Computed values

When a v_O center in SrCaTi2O6 in Pmc21 (crystallographic site 2b, atomic coordinates (0.5, 0.32, 0.49)) is calculated with r2SCAN with HSE06 band edges (remark: further charges may be stable), the trap level Et − Ev (2+/+) is 3.87 eV, the trap depth Ec − Et (2+/+) is 0.00 eV, the trap level Et − Ev (+/0) is 3.88 eV and the trap depth Ec − Et (+/0) is 0.00 eV.
We ran r2SCAN+rVV10 with HSE06 band edges on interstitial H in GaAl4Sb5 in Imm2 and found that its trap level Et − Ev (+/−) is 0.55 eV and its trap depth Ec − Et (+/−) is 1.05 eV.
When Cl on F's site in cubic BaF2 in Fm-3m is calculated with HSE06, the trap level Et − Ev (2+/0) is 1.74 eV, the trap depth Ec − Et (2+/0) is 7.03 eV, the trap level Et − Ev (0/−) is 8.69 eV and the trap depth Ec − Et (0/−) is 0.08 eV.
We ran HSE06 on a Li_i center in Li3AlN2 (lithium aluminum nitride) in Ia-3 and found that its trap level Et − Ev (+/0) is 4.08 eV and its trap depth Ec − Et (+/0) is 0.07 eV.
When Se on P's site in Cd2GeP4 in Pnma (site 4c at 0.1 0.25 0.96) is calculated with r2SCAN with HSE06 band edges, the trap level Et − Ev (+/0) is 1.24 eV and the trap depth Ec − Et (+/0) is 0.02 eV.
When Li on Mg's site in Ba3MgTa2O9 in P-3m1 is calculated with r2SCAN with HSE06 band edges, the trap level Et − Ev (0/−) is 0.67 eV and the trap depth Ec − Et (0/−) is 4.19 eV.
When a v_N center in C15H15NO8 in P-1 is calculated with r2SCAN+rVV10 with HSE06 band edges, the trap level Et − Ev (0/−) is 2.92 eV and the trap depth Ec − Et (0/−) is 0.35 eV.
We ran r2SCAN with HSE06 band edges on a Li_Sr center in scheelite-type strontium molybdate and found that its trap level Et − Ev (0/−) is 1.10 eV and its trap depth Ec − Et (0/−) is 4.15 eV.
We ran r2SCAN+rVV10 with HSE06 band edges on a v_F center in KF·2H2O in Pmc21 and found that its trap level Et − Ev (+/−) is 5.48 eV and its trap depth Ec − Et (+/−) is 1.79 eV.
We ran DD-RSH-CAM on a v_S center in HgBeS2 in Pna21 (site at 0.11 0.16 0.6, multiplicity 4, Wyckoff letter a) (remark: further charges may be stable) and found that its trap level Et − Ev (2+/0) is 1.47 eV, its trap depth Ec − Et (2+/0) is 1.48 eV, its trap level Et − Ev (0/2−) is 2.87 eV and its trap depth Ec − Et (0/2−) is 0.08 eV.
When Sb vacancy in Sb3AsSe6 in P21/m (site 2e at 0.43 0.25 0.86) is calculated with r2SCAN+rVV10 with HSE06 band edges, the trap level Et − Ev (0/−) is 0.00 eV, the trap depth Ec − Et (0/−) is 0.39 eV, the trap level Et − Ev (−/2−) is 0.01 eV, the trap depth Ec − Et (−/2−) is 0.38 eV, the trap level Et − Ev (2−/3−) is 0.03 eV and the trap depth Ec − Et (2−/3−) is 0.37 eV.
When Si_Hf–N_O in zircon-type hafnium silicate is calculated with PBE0 (remark: N_O–Si_Hf(+5) may not be converged; N_O–Si_Hf(+4) may not be converged), the trap level Et − Ev (5+/4+) is 1.08 eV.
We ran r2SCAN+rVV10 with HSE06 band edges on a F_O center in beta-thallium tellurite (atomic position 4e: 0.11, 0.7, 0.34) and found that its trap level Et − Ev (+/−) is 2.23 eV and its trap depth Ec − Et (+/−) is 0.87 eV.
We ran r2SCAN on C on Ga's site next to Cd on Ga's site in wurtzite GaN in P63mc and found that its trap level Et − Ev (+/0) is 0.41 eV.
We ran HSE06 on a v_N center in sodalite-type Mg4P6N12S and found that its trap level Et − Ev (3+/+) is 0.54 eV, its trap depth Ec − Et (3+/+) is 5.81 eV, its trap level Et − Ev (+/0) is 3.17 eV, its trap depth Ec − Et (+/0) is 3.18 eV, its trap level Et − Ev (0/−) is 3.18 eV and its trap depth Ec − Et (0/−) is 3.17 eV.
When S on N's site in Sm2O2(CN2) in P-3m1 is calculated with r2SCAN with HSE06 band edges (remark: further charges may be stable; 4f levels left out), the trap level Et − Ev (+/0) is 2.92 eV, the trap depth Ec − Et (+/0) is 2.13 eV, the trap level Et − Ev (0/−) is 2.96 eV and the trap depth Ec − Et (0/−) is 2.09 eV.
We ran PBE0 on C on Si's site next to Zr on Si's site in α-quartz SiO2 in P3221 (remark: C_Si–Zr_Si(-2) has rearranged away from the named sites; the host may rearrange around C_Si–Zr_Si(-2)) and found that its trap level Et − Ev (−/2−) is 7.14 eV.
We ran HSE06 on a v_Si center in BaHfSi3O9 in P-6c2 (remark: further charges may be stable) and found that its trap level Et − Ev (2−/4−) is 3.86 eV and its trap depth Ec − Et (2−/4−) is 2.62 eV.
We ran PBE0 on Mo_In–F_O in bixbyite indium oxide and found that its trap level Et − Ev (4+/3+) is 1.67 eV and its trap level Et − Ev (3+/2+) is 2.35 eV.
When Al on Zr's site in NaCuZrS3 in Cmcm is calculated with r2SCAN with HSE06 band edges, the trap level Et − Ev (0/−) is 0.01 eV and the trap depth Ec − Et (0/−) is 1.40 eV.
We ran r2SCAN with HSE06 band edges on Tb on Ge's site in alpha-PbO2-type GeO2 (remark: further charges may be stable; 4f levels left out) and found that its trap level Et − Ev (0/−) is 1.32 eV and its trap depth Ec − Et (0/−) is 2.66 eV.
When Cl on C's site next to P on C's site in 4H-SiC in P63mc is calculated with HSE06 (remark: Cl_C–P_C(+4) may not be converged), the trap level Et − Ev (4+/3+) is 1.32 eV and the trap depth Ec − Et (4+/3+) is 1.82 eV.
We ran HSE06 on a Tb_Zn center in Zn2GeSiP4 in I-4 (Wyck. 2c, x/a = 0, y/b = 0.5, z/c = 0.25) (remark: 4f levels left out) and found that its trap level Et − Ev (+/0) is 1.78 eV and its trap depth Ec − Et (+/0) is 0.10 eV.
When a v_S center in Ba2SeS in R-3m is calculated with DD-RSH-CAM (remark: further charges may be stable), the trap level Et − Ev (2+/+) is 2.12 eV, the trap depth Ec − Et (2+/+) is 1.47 eV, the trap level Et − Ev (+/0) is 3.28 eV and the trap depth Ec − Et (+/0) is 0.31 eV.
We ran DD-RSH-CAM on a Si_Ga center in luzonite Ga3AlAs4 in P-43m and found that its trap level Et − Ev (+/0) is 1.84 eV and its trap depth Ec − Et (+/0) is 0.00 eV.
We ran r2SCAN with HSE06 band edges on interstitial H in LaSi2P6 in Cmc21 and found that its trap level Et − Ev (+/−) is 0.99 eV and its trap depth Ec − Et (+/−) is 0.47 eV.
When a v_Y center in YScO3 (yttrium scandate) in Ibca (8d: 0.25, 0.03, 0) is calculated with r2SCAN with HSE06 band edges (remark: further charges may be stable), the trap level Et − Ev (2−/3−) is 1.96 eV and the trap depth Ec − Et (2−/3−) is 3.66 eV.
When a v_S center in Sr2SiS4 in P21/m (Wyckoff 4f, x = 0.01, y = 0.5, z = 0.74) is calculated with r2SCAN with HSE06 band edges (remark: further charges may be stable; By its imaginary polar vibration the perfect crystal would distort at 0 K, and these numbers are for the undistorted form), the trap level Et − Ev (2+/0) is 1.81 eV and the trap depth Ec − Et (2+/0) is 2.16 eV.
We ran HSE06 on a N_Si center in Si2(CN2)N2 in Aea2 and found that its trap level Et − Ev (2−/3−) is 4.30 eV and its trap depth Ec − Et (2−/3−) is 1.49 eV.
When a Li_i center in Sc2S3 (scandium(III) sulfide) in Fddd is calculated with r2SCAN with HSE06 band edges, the trap level Et − Ev (+/0) is 1.97 eV and the trap depth Ec − Et (+/0) is 0.02 eV.
When a v_O center in Ruddlesden–Popper Nd2Ti2O5S2 (on the 8g position, fractional coordinates 0, 0.5, 0.1) is calculated with DD-RSH-CAM (remark: further charges may be stable; 4f levels left out), the trap level Et − Ev (2+/+) is 1.77 eV, the trap depth Ec − Et (2+/+) is 0.98 eV, the trap level Et − Ev (+/0) is 2.32 eV and the trap depth Ec − Et (+/0) is 0.43 eV.
When Fe on Sn's site in chalcopyrite CdSnP2 in I-42d is calculated with HSE06, the trap level Et − Ev (−/2−) is 1.06 eV and the trap depth Ec − Et (−/2−) is 0.14 eV.